{"compound": "Ba2CaCuFe2F14", "space_group": "C2/c", "method": "r2SCAN+U", "incompressibility [GPa]": 57}
{"compound": "Pt2Zn2Ga", "space_group": "P-3m1, trigonal", "method": "r2SCAN meta-GGA", "volume-specific absorption cross-section σ_abs/V of a small sphere in H₂O (400–700 nm) [μm²/μm³]": 25, "volume-specific absorption cross-section σ_abs/V of a small sphere in H₂O (700–1350 nm) [μm²/μm³]": 3.4}